Calculated properties

Formula & Space group & Functional & DOS effective mass md* of the conduction band [m_e] & 300 K effective density of conduction-band states NC [cm⁻³] & Energy separation between the two lowest conduction bands [eV] & Effective mass (holes) [m_e] & Hole density-of-states effective mass [m_e] & Effective density of states in the valence band at 300 K [cm⁻³] \\
\hline
BaNa2O7P2 & R32, No. 155 & r2SCAN & 0.60 & 1.2e+19 & 2.14 & 10 & 16 & 1.5e+21 \\
BPSe4 & I222, No. 23 & r2SCAN+rVV10 & 0.93 & 2.3e+19 & 1.89 & 1.3 & 2.2 & 7.9e+19 \\